Crystal  Theory  Remark  log10 kb (s⁻¹ per site, unit coverages) at 300 °C
the reaction MoCpN(CO)* → MoCp(CO)* + N* on Mo(110)  harmonic transition-state theory on RPBE//rev-vdW-DF2  close to its periodic image, so may depend on the cell's size  13.1